{"formula": "monoclinic zirconium(IV) oxide", "sg": "P2_1/c", "case": "Cl_{O}–v_{O}, charge +2, spin 1/2, on the O site with 3 Zr at a mean 2.09 Å and the O site with 3 Zr at a mean 2.09 Å, about C1 symmetry, nucleus: Zr with 6 O at 2.05 to 2.27 Å, with the most spin", "xc": "HSE06", "remark": "hardly checked against measurements for such a metal; much of the isotropic part may be the PAW potential's error; the isotropic part is numerically unsure by about 3 MHz; the orbital term is left out, and may be large; the isotropic part lacks core polarization", "⁹¹Zr principal hyperfine coupling constant of smallest magnitude [MHz]": -13.6, "A(⁹¹Zr) principal value (middle in magnitude) [MHz]": -21.0, "largest-magnitude principal value of the ⁹¹Zr hyperfine tensor [MHz]": -55.3}
{"formula": "HfZrO4", "sg": "Pc", "case": "La on Zr's site next to interstitial H, polar orthorhombic phase, Hf and Zr in alternate (001) planes, charge -1, spin 1/2, about C1 symmetry, nucleus: Zr with 7 O at 2.08 to 2.21 Å, 3.29 Å from the atom with the most spin", "xc": "HSE06", "remark": "hardly checked against measurements for such a metal; this charge is never the stable one; much of the isotropic part may be the PAW potential's error; the isotropic part is numerically unsure by about 3 MHz; the orbital term is left out, and may be large; the isotropic part lacks core polarization", "⁹¹Zr principal hyperfine coupling constant of smallest magnitude [MHz]": 14.0, "A(⁹¹Zr) principal value (middle in magnitude) [MHz]": 23.2, "largest-magnitude principal value of the ⁹¹Zr hyperfine tensor [MHz]": 27.7}